Computed values

According to HSE06-D3(BJ)//r2SCAN+rVV10 with a ωB97M-V cluster correction, the etch step (*O)3SiF + PF5(g) → (*O)2SiF2 + *OPF4 (PF5 breaking the Si-O back bond) on amorphous SiO2 slab terminated with OH at an areal density of 4.1 nm⁻² (cleavage of the 1.60 Å bond of the Si initially coordinated by F at 1.58 Å and O at 1.60, 1.61 and 1.63 Å, cell area 1.45 nm²) (remark: not checked against measurements; one patch of a glass that a learned potential made; one site of one small amorphous model; the reference surface relaxed to a lower form; the surface is metastable, as it has a lower form) has a binding energy of the reactant to the surface (negative if bound) of -0.45 eV and a reaction energy from separated reactants to product of 0.10 eV.

At the r2SCAN+rVV10 level, the etch step (*Ge)2(*GeI)GeI + HI(g) → (*Ge)2GeI2 + *GeHI (HI breaking the Ge-Ge dimer bond) on Ge(100)-(2×1):I with one I per dimer atom (in-plane cell area of 1.28 nm²) (remark: not checked against measurements) shows a binding energy of the reactant to the surface (negative if bound) of -0.22 eV and a reaction energy from separated reactants to product of 1.14 eV.